Calculated properties

Ag2 Ga1 Zn9 (No. 123) by r²SCAN => V/N 14.9 A^3/atom